First-principles data

diffusion Monte Carlo on cohesion (with LDA's fixed nodes) run on NaB3H8 [Pmn21] finished: DMC cohesive energy = 3.39 eV/atom
diffusion Monte Carlo on cohesion (with LDA's fixed nodes) run on BaMg2Sb2 [#164] finished: DMC cohesive energy = 2.96 eV/atom